We ran r2SCAN + transition-state theory with r2SCAN vibrations on Al6Re (Cmcm) (stoichiometric crystal) (remark: this method missed its lab check on diffusion in compounds; a lower path may exist) and found that its Arrhenius activation energy of the c-axis mass-transport diffusion coefficient of Re (not the tracer coefficient) at 300 °C is 4.35 eV, its base-10 logarithm of the net-transport diffusion coefficient of rhenium along [001], as distinct from its tracer value, in cm²/s at 100 °C is -56.4, its base-10 logarithm of the net-transport diffusion coefficient of rhenium along [001], as distinct from its tracer value, in cm²/s at 300 °C is -35.9, its base-10 logarithm of the net-transport diffusion coefficient of rhenium along [001], as distinct from its tracer value, in cm²/s at 400 °C is -30.2, its D_0 of Re for net transport (not tracer), ∥ c is 200 cm²/s and its activation volume ΔV* of the net-transport diffusion coefficient of Re along c (not the tracer coefficient) is -1.12 atomic volumes.